Relaxed structures from a DFT study of the etch step (*Ge)GeHCl2 → *GeH + GeCl2(g) (GeCl2 leaving) on Ge(111), with one H on each top Ge atom

They can include metastable forms, forms that only their symmetry keeps from distorting, and reference structures, such as a clean host or a free molecule. Many lattices were held, and may come from another functional. Learned potentials proposed many of the starting structures, and made any amorphous part.

A slab (2 Cl, 55 Ge and 18 H atoms), relaxed in r2SCAN+rVV10 with the first 27 atoms held:
75
Lattice="11.9997 0 0 -5.9999 10.3921 0 0 0 27.5" pbc="T T F"
H 0 0 6
H 4 0 6
H 8 0 6
H -2 3.464 6
H 2 3.464 6
H 6 3.464 6
H -4 6.928 6
H 0 6.928 6
H 4 6.928 6
Ge 0 0 7.541
Ge 4 0 7.541
Ge 8 0 7.541
Ge -2 3.464 7.541
Ge 2 3.464 7.541
Ge 6 3.464 7.541
Ge -4 6.928 7.541
Ge 0 6.928 7.541
Ge 4 6.928 7.541
Ge 0 2.309 8.358
Ge 4 2.309 8.358
Ge 8 2.309 8.358
Ge -2 5.773 8.358
Ge 2 5.773 8.358
Ge 6 5.773 8.358
Ge -4 9.237 8.358
Ge 0 9.237 8.358
Ge 4 9.237 8.358
Ge -0.002 2.31 10.793
Ge 4.004 2.307 10.79
Ge 8.005 2.307 10.795
Ge -1.996 5.77 10.795
Ge 1.999 5.775 10.799
Ge 6.006 5.77 10.797
Ge -3.995 9.234 10.79
Ge 0.005 9.235 10.797
Ge 3.998 9.238 10.798
Ge 2.003 1.153 11.593
Ge 6.005 1.153 11.61
Ge 10.004 1.152 11.622
Ge 0.004 4.617 11.621
Ge 4.001 4.617 11.607
Ge 8.007 4.615 11.619
Ge -1.995 8.079 11.61
Ge 2.005 8.08 11.634
Ge 6.002 8.082 11.606
Ge 6 1.148 14.05
Ge 2.004 1.152 14.025
Ge -1.993 8.085 14.05
Ge 10.002 1.152 14.068
Ge 0.004 4.618 14.067
Ge 3.997 4.596 14.053
Ge 8.007 4.615 14.062
Ge 1.988 8.091 14.089
Ge 6.018 8.096 14.051
Ge 0.015 0.012 14.843
Ge 3.997 0.002 14.834
Ge 1.997 3.443 14.843
Ge 6.008 3.456 14.838
Ge -3.988 6.925 14.837
Ge 4.011 6.922 14.805
Ge 7.999 0.011 14.863
Ge -1.993 3.46 14.854
Ge -0.007 6.923 14.863
H 0.068 0.03 16.386
H 3.995 0.002 16.383
H 7.974 0.031 16.408
H 2.004 3.39 16.386
H -1.987 3.458 16.403
H 6.003 3.455 16.388
H -3.989 6.93 16.387
H -0.037 6.933 16.408
Ge 4.146 6.857 17.23
H 5.358 6.184 17.88
Cl 4.105 8.865 18.044
Cl 2.422 5.85 18.07

A slab (2 Cl, 55 Ge and 18 H atoms), relaxed in r2SCAN+rVV10 with the first 27 atoms held:
75
Lattice="11.9997 0 0 -5.9999 10.3921 0 0 0 27.5" pbc="T T F"
H 0 0 6
H 4 0 6
H 8 0 6
H -2 3.464 6
H 2 3.464 6
H 6 3.464 6
H -4 6.928 6
H 0 6.928 6
H 4 6.928 6
Ge 0 0 7.541
Ge 4 0 7.541
Ge 8 0 7.541
Ge -2 3.464 7.541
Ge 2 3.464 7.541
Ge 6 3.464 7.541
Ge -4 6.928 7.541
Ge 0 6.928 7.541
Ge 4 6.928 7.541
Ge 0 2.309 8.358
Ge 4 2.309 8.358
Ge 8 2.309 8.358
Ge -2 5.773 8.358
Ge 2 5.773 8.358
Ge 6 5.773 8.358
Ge -4 9.237 8.358
Ge 0 9.237 8.358
Ge 4 9.237 8.358
Ge 0.004 2.307 10.794
Ge 4.003 2.307 10.797
Ge 8.002 2.308 10.794
Ge -1.998 5.773 10.794
Ge 2.004 5.768 10.795
Ge 6.002 5.772 10.801
Ge -3.996 9.236 10.796
Ge -0.006 9.242 10.79
Ge 4.007 9.237 10.795
Ge 2.004 1.152 11.618
Ge 6.005 1.154 11.62
Ge 10.004 1.153 11.611
Ge 0.003 4.616 11.611
Ge 4.004 4.613 11.628
Ge 8.005 4.616 11.613
Ge -1.996 8.079 11.619
Ge 1.998 8.084 11.585
Ge 6.007 8.082 11.627
Ge 1.977 8.097 14.018
Ge 2.004 1.151 14.061
Ge 6.002 1.153 14.064
Ge 10.008 1.154 14.053
Ge 0.005 4.612 14.052
Ge 4.006 4.581 14.084
Ge 8.006 4.615 14.053
Ge -1.995 8.082 14.062
Ge 6.038 8.096 14.083
Ge 3.995 6.932 14.72
Ge 8.01 0 14.838
Ge -1.994 3.461 14.846
Ge 0.007 6.92 14.838
Ge 0.004 0.01 14.864
Ge 1.992 3.454 14.864
Ge 6.024 3.455 14.865
Ge -3.977 6.912 14.864
Ge -1.995 10.389 14.856
H 3.875 7.004 16.318
H 0.001 0.025 16.41
H 1.975 3.448 16.409
H 6.044 3.445 16.409
H -1.987 3.458 16.394
H -3.956 6.901 16.407
H 0.041 6.928 16.388
H -1.989 10.386 16.404
H 2.021 10.358 16.388
Ge 3.808 7.031 18.236
Cl 4.164 4.842 18.324
Cl 5.899 7.768 18.339
